First-principles data

Pb2Cd2SnSe5 (space group P-1), at 2 GPa by optB88-vdW -> theoretical band gap 0.47 eV
Ca4Mn3Zn (space group Pmm2), at 4.5 GPa by r²SCAN -> cell parameter a 3.757 Å, b 4.525 Å, unit-cell parameter c 11.40 Å, theoretical density 3.346 g/cm^3, average nearest-neighbor distance 2.869 Å, min. Zn–1NN distance 2.639 Å
Ni5AgIn9 (space group P31m), +2% biaxial strain in the (0001) plane by PBEsol (remark: doubtful) -> elastic strain energy 8.674 meV/atom
C5H5NO3 (space group Pnma), at 1 GPa by rVV10 -> theoretical band gap 3.60 eV
rutile TiO2 (space group P42/mnm) by r²SCAN -> electron effective mass 0.88 m0 [experiment: TiO2 (anatase, I41/amd): electron mass = 1 m_e (approximate)]
GdCoPb5 (space group P4/mmm) by PBEsol -> net magnetization 1.09 μB per atom
FeCoNi6 (space group Cmcm), ε_biax = -0.5% in the (010) plane by PBEsol -> atomic volume 10.5 A^3/atom
C20H20S2 (space group P-1), at 1 GPa by GW (G₀W₀@HSE06) -> theoretical band gap 4.62 eV
La2PdSb2 (space group P63/mmc), at 1.5 GPa by LDA -> theoretical band gap 0.00 eV
LuNb2Al4 (space group I4/mmm) by r²SCAN -> density of states within about 0.2 eV of the Fermi energy 0.424 states/eV per atom, VRH shear modulus G 83.39 GPa, Young's modulus (Voigt–Reuss–Hill average) 203.9 GPa, stiffness matrix element C11 214.3 GPa, stiffness matrix element C12 94.71 GPa, stiffness matrix element C13 67.50 GPa
Y6O3N2 (space group C2/m) by SevenNet-l3i5 (machine-learned potential) -> atomic volume 16.0 A^3/atom
Ta8V3CrIr4 (space group Pm-3m) by PET-OMat-S (machine-learned potential) -> speed of sound (longitudinal, polycrystalline) 4.763 km s⁻¹, polycrystalline transverse sound velocity 2.373 km s⁻¹, Debye temperature derived from elastic moduli 315.6 K
titanium nitride (space group P-6m2) by PBEsol -> net magnetization 0.21 μB per atom
Co5B2 (space group C2/c) by HSE06 -> net magnetization 1.25 μB per atom
NpTe (space group Fm-3m) by LDA+SOC -> net magnetization 1.76 μB per atom
TiTa5Ge3 (space group R3), ε_biax = -0.8% in the (0001) plane by PET-OMat-S (machine-learned potential) -> elastic strain energy 1.394 meV/atom, mean in-plane stress (negative in compression) -1.416 GPa